With r2SCAN, we obtain for K2NaSbO4 (I-4) a computed smallest direct gap of 3.399 eV.
With HSE06, we obtain for the (001) surface of BaZnCl4 (Pbcn) (6.8 Å film) a computed smallest direct gap of 6.220 eV.
With mTASK, we obtain for Cd$_{3}$S$_{2}$Te (No. 156) a computed smallest direct gap of 1.443 eV.
Calculations on the (010) facet of Bi$_{3}$ScO$_{6}$ (No. 14) (d$_{slab}$ = 12.3 Å) with HSE06 (remark: doubtful: the cell may not be fully relaxed) yield a computed smallest direct gap of 3.477 eV.
Calculations on SnK$_{2}$Br$_{4}$ (No. 12) with r²SCAN+SOC yield a computed smallest direct gap of 2.765 eV.
With HSE12, we obtain for a 2D slab of ThSe$_{2}$Cl$_{2}$ (No. 12) (1 layer thick) a computed smallest direct gap of 3.304 eV.
With PBEsol, we obtain for the (010) facet of Hg$_{2}$CdSeTe$_{2}$ (No. 36) (d$_{slab}$ = 7.8 Å) a computed smallest direct gap of 0.839 eV.
With GW (G0W0 from PBEsol), we obtain for the (11-20) facet of Pb$_{2}$NaRbAs$_{2}$ (No. 156) (d$_{slab}$ = 6.4 Å) a computed smallest direct gap of 1.256 eV.
With r2SCAN, we obtain for the (10-11) facet of RbBS$_{2}$ (No. 167) (d$_{slab}$ = 11.2 Å) a computed smallest direct gap of 2.814 eV.
Calculations on a 2D slab of Ge$_{2}$SeTe (No. 26) (2-layer) with r²SCAN+rVV10 (remark: doubtful: the cells may differ in a second way, such as a distortion that only some of them made, so their differences needn't come from the stated change) yield a computed smallest direct gap of 0.715 eV.
Calculations on the (11-20) facet of CdPbSTe (No. 160) (d$_{slab}$ = 8.4 Å) with HSE06@PBE yield a computed smallest direct gap of 2.232 eV.
With TASK, we obtain for ZrLu$_{2}$O$_{5}$ (No. 63) a computed smallest direct gap of 5.933 eV.